Computed values

m-phase HfO2 (P21/c), P dopant at 12.5% of cation sites, compensating cation vacancies at 3.12% of cation sites, cell and ions relaxed to zero stress, single Hf27P4O64 SQS cell by r²SCAN+rVV10 -> effective coordination number (ECN) of P 4.0, mean P bond length 1.549 Å, effective coordination number (ECN) of Hf 6.3, mean Hf bond length 2.112 Å, effective coordination number (ECN) of O 2.6, mean O bond length 1.964 Å
rutile TiO2 with 1 Ti replaced by Ga and 1 by P in a supercell of 8 formula units, lowest-energy configuration found, relaxed to zero stress, space group Cm by r²SCAN+rVV10 (remark: not checked against measurements; functionals give different space groups) -> ECN of P 4.9, maximum P displacement from the ideal position 0.33 Å, mean gallium–ligand distance 1.981 Å, min. Ga bond length 1.961 Å, ECN of Ga 6, maximum Ga displacement from the ideal position 0.08 Å